First-principles data

crystal & system & method & remark & initial-state O 1s core-level binding energy shift relative to the O average in the defect-free film [eV] & O 1s binding energy shift without final-state effects, relative to the same atom in the absence of the defect [eV] \\
\hline
a-InGaZnO$_{4}$ & O atom (bonded to 2 In and 2 Ga; 3.73 Å from the defect) at an O vacancy (charge 0; the missing O was bonded to 3 In and 1 Ga; nearest metals In at 1.7 Å, In at 2.2 Å, Ga at 2.2 Å, In at 2.3 Å and Ga at 3.5 Å) & r²SCAN & not checked against measurements; a learned potential made the glass; it may ionize in a larger cell; with the core hole its sign may differ & -0.05 & -0.23 \\